1. NiSi2 (space group Fm-3m), O trapped at a vacancy of Si, O next to 1 Si and 2 Ni: PBEsol on rescaled r2SCAN geometries (remark: not checked against measurements) binding energy of interstitial oxygen to the vacancy excluding ZPE (positive for attraction) 0.39 eV, E_b(O–vacancy) for interstitial O (positive = bound, incl. r²SCAN ZPE) 0.42 eV
2. Ti2CN (space group I4_1/amd), O trapped at a vacancy of C, O coordinated to 6 Ti, one N atom shifted from its own site onto the C sublattice: r2SCAN meta-GGA (remark: not checked against measurements; the lowest interstitial has a host atom off its site, which may take a high barrier to reach; in the undisturbed crystal it would dissolve less, bind to vacancies much more strongly and perhaps move faster; the lone vacancy reconstructs, with one N atom moved from its own site to a site of C) binding energy of interstitial oxygen to the vacancy excluding ZPE (positive for attraction) 5.65 eV, interstitial O–vacancy binding energy including zero-point energy (positive = attractive) 5.65 eV
3. vanadium disilicide (space group P6_222), O trapped at a vacancy of Si, O coordinated by 1 Si and 2 V: r2SCAN meta-GGA (remark: not checked against measurements) binding energy of interstitial oxygen to the vacancy excluding ZPE (positive for attraction) 1.99 eV, interstitial O–vacancy binding energy including zero-point energy (positive = attractive) 2.02 eV